Simulation summary

Compound  Space group  Case  Theory  Remark  Result  expt.
Pb2ZnS2Se  P3m1  -  PBE+U  -  mean electron mass 0.28 m_e  -
α-sodium hydroxide  Cmcm, orthorhombic  started as Cmcm  SevenNet-l3i5+D3(BJ) (machine-learned potential)  -  energy of formation -1.39 eV/atom  formation enthalpy -425.61 kJ/mol (298.15 K)
monoclinic ordered Ga<sub>0.8</sub>Al<sub>0.2</sub>As  Cm, monoclinic  +2% uniaxial strain along [010]  GLLB-SC  -  hole mass (harmonic mean over directions) 0.103 m_e  -
C16 CuAl<sub>2</sub>  -  -  r²SCAN+rVV10  -  calculated band gap 0.00 eV  band gap 0 eV (CuAl2 type, a metal, no gap)
zinc blende tin carbide  -  -  GGA-PBE  -  volume 16.5 Å³/atom  -
rhombohedral Ni<sub>7</sub>K<sub>4</sub>Ge<sub>2</sub>  R-3m, rhombohedral  -  GGA-PBE  -  largest spin moment on one atom 0.580 μB  -
trigonal CrTi<sub>2</sub>CN<sub>2</sub>  P3m1, trigonal  -  MACE-MPA-0 (machine-learned potential)  without LO-TO splitting  top optical phonon 579 cm-1  -
hcp Ag  P63/mmc  started as hcp  SCAN  -  density of states within about 0.2 eV of the Fermi level 0.271 states/eV per atom  -
monoclinic ordered Sn<sub>0.4</sub>Si<sub>0.6</sub>  Cm, monoclinic  +1% biaxial strain in the (001) plane  GGA-PBE  -  calculated band gap 0.00 eV  -
monoclinic Li<sub>2</sub>H<sub>2</sub>OS  Pm, monoclinic  -  SevenNet-l3i5+D3(BJ) (machine-learned potential)  -  volume 10.5 Å³/atom  -
ScMnO3  R-3c  -  HSE  -  calculated band gap 0.00 eV  -
rhombohedral NiMoSi<sub>4</sub>  R-3m, rhombohedral  at 2 GPa  rVV10  doubtful  density of states within about 0.2 eV of the Fermi level 0.256 states/eV per atom  -